With vdW-DF2, we obtain for tetragonal TiTa4Mn5 [P4/mmm, #123] (remark: doubtful: it includes the strain energy of another functional's geometry) an energy of formation of -0.2 eV/atom. With PBEsol+DMFT, we obtain for SrMnCl4 [P2/m] a largest lasting moment of a d shell in the paramagnet of 4.883 μB and a largest instantaneous moment of a d shell of 4.895 μB.